Computed values

Ga2MnS4 (P-42m, No. 111), temp. 300 K | r2SCAN | cubic force at classical thermal amplitudes (% of harmonic) 18 | Γ_4ph as a percentage of Γ_total for heat-carrying phonons 9 | wave-like tunneling share of κ_L in percent 1
FeNi3Se4 (P-43m, No. 215) | r2SCAN+U and HSE06 (remark: signs depend on the cell's orientation) | piezo constant e21 0.01 C/m² | piezo constant e22 0.12 C/m² | piezo constant e23 -0.07 C/m² | piezo constant e24 0.01 C/m² | piezo constant e25 0.14 C/m² | piezo constant e26 -0.19 C/m²
Mg3CdO4 (Pmn21), at 300 K | r2SCAN | phonon frequency below which 50% of the heat is carried for a grain size of 100 nm 170 cm-1 | phonon frequency below which 90% of the heat is carried for a grain size of 100 nm 311 cm-1
ZnSr2As2 (Cmc2_1, No. 36), mobile holes (h⁺) | HSE06 with spin–orbit coupling | peak τ-scaled power factor σS²/τ at room temperature under the constraint abs(S) ≥ 100 μV K⁻¹ 3.8 ×10¹⁰ W/(m K² s)